First-principles data

r2SCAN meta-GGA run on tetragonal Sn4GaMg5 (P4/mmm) finished: Ga 4s partial density of states at the Fermi level per eV per Ga atom = 0.10, Ga 4p partial density of states at the Fermi level per eV per Ga atom = 0.55, Sn 5s partial density of states at the Fermi level per eV per Sn atom = 0.076, Sn 5p partial density of states at the Fermi level per eV per Sn atom = 0.47
r²SCAN+rVV10 run on monoclinic ScMgRbTe3 (P21/m) finished: bulk modulus = 21 GPa
r2SCAN meta-GGA run on monoclinic ordered Ba0.75Sr0.25Ag (Pm) finished: mean Bader atomic volume of barium = 33.5 Å^3, mean Bader atomic volume of strontium = 25.1 Å^3, mean Bader atomic volume of silver = 38.7 Å^3
r²SCAN+U+rVV10 run on monoclinic TiCl3 (C2/c) finished: AFM ordering temperature (TN) = 5.4 K, MFA critical temperature Tc = 37 K, Weiss temperature θW = -24 K, bandwidth of spin-wave excitations = 13 meV, maximum magnon propagation speed = 4.0 km s⁻¹, lowest spin-wave speed c_min = 1.2 km s⁻¹